Simulation summary

Q: What does r2SCAN meta-GGA give for Cu₄ZrSe₄ (I4̄2m)?
A: The mass of selenium liberated in step 1 relative to initial sample mass is 11.9 %.

Q: What does r2SCAN meta-GGA give for KTlSe₃ (P2₁/c)?
A: The mass of selenium liberated in step 1 relative to initial sample mass is 16.4 %.

Q: What does r2SCAN meta-GGA give for Ag₂MgSiSe₃S (Pc)?
A: The mass of selenium liberated in step 1 relative to initial sample mass is 14.7 %.